DFT (r2SCAN) gives Ar in an interstitial position (Arᵢ) in Mo₃Si in Pm3̄n (Ar at its preferred site, with 3 Mo and 2 Si in its coordination shell) a minimum Ar-Mo distance of 2.23 angstrom, a minimum Ar-Si distance of 2.51 angstrom and a distance between the Ar atom and the closest Mo site of the perfect lattice of 1.73 angstrom.